First-principles data

TlBiMnBr$_6$ (space group P-31c) by r2SCAN+U+rVV10 => spacing between the uppermost valence band and the next one of like spin 0.16 eV
BaPtGe$_2$ (space group Cmcm) by r2SCAN => lightness (L*) 70, CIELAB a* 0.00, CIELAB b* 1, chroma C* 1